Calculated properties

r2SCAN meta-GGA predicts that NbN (niobium nitride) [#225] (under uniaxial tension along [111], all other stress components relaxed) (remark: in r2SCAN the structure is unstable, or nearly so, even before it's strained) has a d(Nb–N) of the most stretched bond at tensile strain ε = 42.5% of 2.450 Å, a d(Nb–N) of the most stretched bond at tensile strain ε = 45% of 2.473 Å, a d(Nb–N) of the most stretched bond at tensile strain ε = 47.5% of 2.495 Å, a d(Nb–N) of the most stretched bond at tensile strain ε = 50% of 2.517 Å, a d(Nb–N) of the most stretched bond at tensile strain ε = 52.5% of 2.540 Å and a d(Nb–N) of the most stretched bond at tensile strain ε = 55% of 2.563 Å.